Simulation summary

Task: estimate the DFT-HSE06 result for C incorporated on the Se sublattice in orthorhombic Sb2Se3 (4c Wyckoff site, 3 Sb neighbors, mean distance 2.87 Å).
Answer: shortest C–Se separation, defect charge +4 1.82 Å, off-centre displacement of the C atom at charge +4 3.22 Å, shortest C–Se separation, defect charge +2 1.80 Å, off-centre displacement of the C atom at charge +2 0.48 Å, shortest C–Sb separation, defect charge -2 2.09 Å and off-centre displacement of the C atom at charge -2 0.69 Å

Task: estimate the DD-RSH-CAM result for C on Se's site in cristobalite-like GeSe2 [I-42d].
Answer: shortest C–Se separation, defect charge +2 1.77 Å, off-centre displacement of the C atom at charge +2 1.22 Å, shortest C–Se separation, defect charge +1 1.87 Å and off-centre displacement of the C atom at charge +1 1.08 Å